Simulation summary

With r2SCAN on HSE06 geometries, we obtain for Cd on Ti's site in tetragonal SrTiO3 (space group I4/mcm) (charge -1, spin 1/2, about C1 symmetry, nucleus: O with 2 Ti at 2.02 to 2.09 Å, 1 O at 2.24 Å and 2 Sr at 2.64 to 2.80 Å, with the most spin) (remark: this charge is never the stable one; some of the distortion may be the host's own; in a test radical the isotropic part was over 25% off the all-electron value) an isotropic ¹⁷O hyperfine coupling a of -75.5 MHz and an axial ¹⁷O hyperfine coupling b (A∥ = a + 2b) of -71.1 MHz.
With DD-PBE0 on HSE06 geometries, we obtain for a Ca_Hf-Si_Hf pair in monoclinic hafnia (charge -1, spin 1/2, about C1 symmetry, nucleus: Ca with 7 O at 2.19 to 2.78 Å, part of the defect, 2.78 Å from the atom with the most spin) (remark: this charge is never the stable one) a quadrupole coupling eQVzz/h of ⁴³Ca of -6.02 MHz and a net spin on the atom (in its Voronoi cell) of 0.003 electrons.